DFT results

Formula & Case & Functional & Remark & Segregation energy from a substitutional site in bulk Al3Sc (negative if bound) [eV] \\
\hline
Cu_Al at the Σ5 (210)[001] STGB in L1₂ Al$_{3}$Sc & substituting for Al 2.9 Å from the boundary plane, one solute atom per 1.12 nm² & r2SCAN meta-GGA & not checked against measurements & -0.11 \\